Simulation summary

A surface Rh atom (bonded to 9 Rh, and to 2 C of the adsorbate; 0.2 Å above the adsorbate-free surface's top heavy atom) beside the adsorbed product of the step Et* → CH2=CH2* + H* (earlier: Et is adsorbed alone) on adsorbate-free Rh (111) facet (coverage 1.01 per nm²) was studied in r²SCAN ΔSCF on r²SCAN+rVV10 geometries (remark: the product may have lower forms), where its Rh 3d5/2 core-level binding energy (CLBE, Fermi-level reference, aligned to one measured peak) equals 307.25 eV, its Rh 3d5/2 CLS relative to the substrate component equals 0.03 eV, its initial-state contribution to the substrate-referenced rhodium 3d5/2 binding-energy shift equals -0.24 eV and its final-state contribution to the Rh 3d5/2 core-level shift relative to the substrate peak equals 0.27 eV.